V atom occupying the molybdenum site next to adsorbed atomic hydrogen in a single 2H-MoTe2 layer in vacuum
functional: r2SCAN+rVV10
ground-state charge for electron chemical potential at midgap: 0.00 e